Computed values

ωB97M-V/SMD//B3LYP-D4 gives aqueous Si–N bond hydrolysis in the silicon nitride model cluster SiF3-N(SiH3)2 with assistance from H2PO4⁻ (associative attack at 1 molar etchant, with 3 more water molecules included explicitly) (remark: this method missed its lab check) an electronic energy of the third intermediate relative to the separated reactants (adduct) of -78.8 kJ/mol, an electronic energy of the fourth transition state relative to the separated reactants (H transfer) of -36.8 kJ/mol, an electronic energy of the fourth intermediate relative to the separated reactants (adduct) of -55.8 kJ/mol, an electronic energy of the fifth transition state relative to the separated reactants (Si-N breaks and H transfer) of -51.6 kJ/mol and an electronic energy of the product complex relative to the separated reactants of -86.1 kJ/mol.